DFT results

| Compound | Space group | System | Functional | Result |
|---|---|---|---|---|
| rock-salt cadmium selenide | - | S substitutional on Se (S_Se), 1 in 27 | DFT (r2SCAN) | substitution energy E_sub -0.12 eV |
| Cd2O6WZn | P21/c, no. 14 | - | HSE12 | theoretical min. direct gap 4.483 eV |
| GaInSTe | Pm, no. 6 | - | hybrid DFT (HSE06) | theoretical largest spacing between adjacent energy levels near the Fermi level 1.442 eV; theoretical HOMO-LUMO energy gap ΔEHL 1.442 eV |
| Fe2Co | I4/mmm | (110) surface, 9.9 Å film | r²SCAN+rVV10 | work function 4.96 eV |